First-principles data

- diamond cubic silicon, interstitial O neighboring an As substitutional, defect charge of +1: r2SCAN (remark: such values missed their lab check; one k-point can split like atoms by about 0.3 eV; the frozen core may make Si's shifts 10 to 20% too large) initial-state chemical shift of the silicon 2p binding energy, referenced to the perfect lattice, for the atom with the higher value of 2 distinct kinds lying 3.6 Å from the centre of the defect 0.72 eV, Si 2p ΔBE (initial state, defective minus perfect crystal, 2-atom average at 3.8 Å from the defect center) 0.05 eV, Si 2p ΔBE (initial state, defective minus perfect crystal, 2-atom average at 4.5 Å from the defect center) 0.32 eV, initial-state Si 2p core-level shift ΔE_B with respect to the perfect crystal for the atom at 4.7 Å from the defect centre 0.06 eV, initial-state Si 2p core-level shift ΔE_B with respect to the perfect crystal for the atom at 4.8 Å from the defect centre 0.34 eV, initial-state Si 2p core-level shift ΔE_B with respect to the perfect crystal for the atom at 5.2 Å from the defect centre 0.25 eV
- 4H-silicon carbide, interstitial F, 4H phase, in the -1 charge state: r2SCAN (remark: such values missed their lab check; the frozen core may make Si's shifts 10 to 20% too large) Si 2p ΔBE (initial state, defective minus perfect crystal, 3-atom average at 1.9 Å from the defect center) -0.20 eV, Si 2p ΔBE (initial state, defective minus perfect crystal, 3-atom average at 2.6 Å from the defect center) -0.33 eV, Si 2p ΔBE (initial state, defective minus perfect crystal, 3-atom average at 3.6 Å from the defect center) -0.48 eV, Si 2p ΔBE (initial state, defective minus perfect crystal, 2-atom average at 4.1 Å from the defect center) -0.55 eV